Calculated properties

We ran DFT (LDA) on strontium chromate (SrCrO4) (space group I41/amd) (remark: doubtful) and found that its hole effective mass mh* harmonically averaged over directions is 5.046 m_0.
We ran LAK on magnesium hexafluorostannate (MgSnF6) (space group Fm-3m) (remark: doubtful) and found that its hole effective mass mh* harmonically averaged over directions is 2.724 m_0.
We ran DFT (LDA) on ZrSn3S3Se5 (space group P3m1) and found that its hole effective mass mh* harmonically averaged over directions is 0.611 m_0.
When Sr2Sb2O2S3 (space group C2/m) is calculated with r2SCAN+rVV10, the hole effective mass mh* harmonically averaged over directions is 0.539 m_0.